First-principles data

Calculations on Lu_Ba⁰ (site 2 of 2) in Ba₂LuInSe₅ in P2₁ (supercell of 36 atoms) with DFT-PBEsol yield a computed largest energy gap near the Fermi level of 1.089 eV and a computed E_LUMO − E_HOMO of 0.000 eV.